* Lu + Re system (two neutral atoms in free space), lowest-lying state found, measured from the free-atom dissociation limit: scalar-relativistic Hartree-Fock (remark: not checked against measurements) interaction energy (0.9 Å apart) 440.9 eV, interaction energy (1 Å apart) 262.2 eV
* clean Si(100)-p(2×2) (buckled dimers) + 13.5 F/nm², one impact of a neutral 75 eV Ar atom, impinging along the normal, 0.1 Å off the middle of the widest gap between top atoms, lateral distances 1.44 Å to F sitting 0.5 Å below the top and 0.89 Å to Si sitting 3.5 Å below the top, 0 K slab, when the force on the projectile peaks: r2SCAN molecular dynamics (remark: the slab is thin for this impact; one trajectory, not a mean) depth of the projectile (below the host's highest atom, negative above it) 2.52 Å
* first transition state in the aqueous cleavage of the Si-O bond of Si(CH=CH2)(CH3)2-OSiH3 (a cluster model of a silylated oxide or low-k film) by HF, 3 further explicit waters, etchant at 1 mol/L, associative path; at this point: Si-F forms and 2 H transfers: B3LYP-D4/C-PCM Si-O distance (bond to the leaving group) 1.807 Å, magnitude of the imaginary frequency 302 cm-1, Si-F distance (forming bond) 2.039 Å, angle between the forming bond and the bond to the leaving group 174 degrees
* a 6-atom Au cluster on monolayer 1T-PtSe2, lowest form found, unreacted with the surface: r2SCAN+rVV10 (remark: this method missed its lab check) binding energy per atom against isolated adatoms (positive if bound) 1.06 eV, energy to detach one atom as an isolated adatom 1.65 eV, energy per atom relative to the bulk metal 1.20 eV, binding energy per atom against free atoms (positive if bound) 2.62 eV, energy to split into adsorbed clusters of 4 and 2 atoms 2.07 eV, energy to split into adsorbed clusters of 3 and 3 atoms 1.94 eV
* (100) surface of β-ZrF4 with one ZrF4 unit added, reaction Zr(NMe3)* + NMe3(g) → Zr(NMe3)2* at the added Zr atom (originally bonded to 6 F), 1.54 nm^2 surface supercell: r2SCAN+rVV10 (remark: not checked against measurements) reaction energy of the ligand's uptake -1.18 eV
* interstitial H near the interface of nitrided SiO2 on Si(110), Δz = 9.4 Å into Si from interface 1, 2 Si bonded in the +1 state, 1 Si in the -1 state: HSE (remark: one site in one model) net spin moment (charge state 0) 1 μB, length of the H atom's shortest bond, to Si (charge state 0) 1.621 Å, intrinsic atomic orbital (IAO) charge of the H atom (charge state 0) -0.11 e, largest Hirshfeld spin of one atom, on Si (charge state 0) 0.21 μB
* one O2 molecule on free-standing monolayer h-BN, 13-atom hole (three rings about one B), 9 rim atoms each with one H: RPBE-D3(0) on r2SCAN+rVV10 geometries (remark: r2SCAN+rVV10 missed its lab check on the few such cases measured) adsorption energy (in its physisorption well, negative if bound) -0.115 eV
* gallium(III) nitride (GaN), Li-on-Ga substitution (LiGa), charge -2, C3v symmetry, local vibrational mode: the 5th highest of 7, mostly of atoms other than the defect's Li, in a phonon gap: r²SCAN (remark: its lab check passed, but had no case like this) harmonic wavenumber 500 cm-1, harmonic wavenumber (⁶Li in place of ⁷Li at the defect's Li) 500 cm-1, harmonic wavenumber (¹⁵N in place of ¹⁴N at an N 2.03 Å from the defect's Li) 492 cm-1
* aluminium nitride (AlN), Zr-on-Al substitution (ZrAl), charge 0, spin 1/2, about Cs symmetry, nucleus: Al with 4 N at 1.87 to 1.92 Å, 3.01 Å from the atom with the most spin: DD-PBE0 on HSE06 geometries quadrupole coupling eQVzz/h of ²⁷Al -2.64 MHz, net spin on the atom (in its Voronoi cell) 0.013 electrons
* orthorhombic antimony(III) selenide in No. 62, Cu interstitial (Cu_i): DD-RSH-CAM (remark: this charge state isn't settled) distance from the Cu atom to its nearest neighbour, Se (charge +3) 2.40 Å, distance from the Cu atom to its nearest neighbour, Se (charge +1) 2.41 Å, distance from the Cu atom to its nearest neighbour, Se (charge -1) 2.36 Å
* oxygen interstitial near the heterointerface of an amorphous HfO2 film on amorphous InGaZnO4, 3.8 Å deep into amorphous HfO2 (interface 1), Q = +2 bonded to 3 Hf, Q = -2 bonded to 1 Ga + 2 Hf + 1 In: HSE (remark: one site in one model; its depth differs with its charge) net spin moment (charge state -2) 0.00 μB, length of the O atom's shortest bond, to Ga (charge state -2) 1.942 Å, intrinsic atomic orbital (IAO) charge of the O atom (charge state -2) -0.82 e
* unsupported 6-cation-layer ZrO2 (101) slab cleaved from the tetragonal P42/nmc phase, indexed on a 3.6 × 3.6 × 5.2 Å cell, with 2 H2O taken up on each face, doped with 1 Si for Zr per 45 Å² cell, dopants in the outermost cation layer: r2SCAN on r2SCAN+rVV10 geometries (remark: not checked against measurements; sensitive to the arrangement of H) change on doping in the vacuum-level step (face near the dopants minus far face) 0.09 eV
* surface reaction MoO(OH)Cl2* + H* → MoOCl2* + H2O* on an Mo/Si-terminated tetragonal MoSi2(110) slab: harmonic transition-state theory on RPBE//rev-vdW-DF2 (remark: the saddle is only one stage's, and another may be higher; DFT didn't follow the whole path) log10 of the forward rate constant in s⁻¹ (200 °C, per site at unit coverages) -1.2, log10 of the forward rate constant in s⁻¹ (300 °C, per site at unit coverages) 1.3, log10 of the forward rate constant in s⁻¹ (400 °C, per site at unit coverages) 3.0, log10 of the backward rate constant in s⁻¹ (300 °C, per site at unit coverages) 5.7
* CH3NCH2/Al-terminated Al3Ti(110) with an C precoverage of 8.6 nm⁻², cell cross-section 1.4 nm^2: r2SCAN+rVV10//rev-vdW-DF2 (remark: the same calculation in rev-vdW-DF2 missed its lab check on clean surfaces; the surface itself rearranges; the layer rearranges into a lower form than its reference; the layer has a lower arrangement that the search missed; may include a further rebuilding of the surface) adsorption energy (negative if bound) -3.05 eV
* InP (110) surface, bare before adsorption, with 2.7 × 10¹⁴ I atoms/cm² adsorbed, 1.47 nm^2 surface supercell: r2SCAN+rVV10 (remark: a rebuilt layer, which a real surface needn't reach; this method missed its lab check on level shifts) shift of the vacuum level from the unmodified surface (against the potential deep in the slab) 0.70 eV
* an extra C atom in amorphous Ru72B28, in one cell, at the most stable site, with nearby atoms Ru 1.96, Ru 2.02, Ru 2.03, Ru 2.06, Ru 2.26, Ru 2.37 Å away, without zero-point energy: r²SCAN (remark: not checked against measurements; a site's energy may be too low, if the glass itself settled; a most stable site has a host atom moved to another place, and a lower one may have been missed; a learned potential made the glass) solution energy at the most stable site (per atom, from diamond) 0.15 eV